DFT results

Calculations on Si/Ti-terminated TiSi(210) with one Ti atom 3.1 Å below the surface replaced by W (unit-cell axes b < c < a) with rev-vdW-DF2 yield a signed vertical distance of W above the clean slab's top atoms of -3.13 Å, a Δr(W) relative to the lattice site of 0.04 Å, a d_min(W–Si) of 2.57 Å, a d_min(W–Ti) of 2.88 Å, a Bader charge on W of 0.07 e and a largest shift in a host atom's position of 0.11 Å.